Simulation summary

Calculations on an adsorbed Ru monomer on compressively strained Cu(100) (3%, biaxial) with transition-state theory on r2SCAN+rVV10 (remark: not checked against measurements; the prefactor is assumed, and may be tenfold off) yield a rate per path of exchange with a surface atom (25 °C) of 0.00016 s⁻¹, a rate per path of exchange with a surface atom (100 °C) of 0.31 s⁻¹, a rate per path of exchange with a surface atom (250 °C) of 1800 s⁻¹ and a rate per path of exchange with a surface atom (400 °C) of 210000 s⁻¹.